Simulation summary

crystal	space group	case	theory	result
beryllium thallium chloride (BeTlCl3)	C2/m	(110) face, 13.6 Å thick film	r2SCAN+rVV10	ionisation energy 7.11 eV
Ag2AlBO4	I-4	-	r²SCAN	a-axis lattice constant 4.837 Å; lattice constant c 7.428 Å
chalcopyrite CdGeAs2	-	-	r2SCAN+SOC	computed gap between the highest occupied and lowest unoccupied levels 0.058 eV
potassium palladium telluride (K2PdTe2)	Immm	-	HSE06	computed direct band gap 1.915 eV